First-principles data

bixbyite In2O3, N_{O}–Zn_{In} center, charge +3, spin 1/2, on the In site with 6 O at a mean 2.19 Å, about C1 symmetry, nucleus: In with 6 O at 2.10 to 2.24 Å, 3.03 Å from the atom with the most spin; DD-PBE0 on HSE06 geometries; e²Qq/h of ¹¹⁵In 162 MHz; N↑ − N↓ in the atom's Voronoi cell 0.008 electrons